Calculated properties

aqueous speciation reaction [WO2(H2PO4)(OH)(H2O)2] + H3PO4 = [WO(H2PO4)2(OH)2(H2O)] + H2O, ligand, in any protonation state: phosphate
functional: r2SCAN-D4/SMD//B3LYP-D4 with 12 explicit outer waters
remark: not checked against measurements, and ωB97M-V/SMD's mean absolute error on binding constants is 1.8 log units
log Keq at 25 °C: 0.2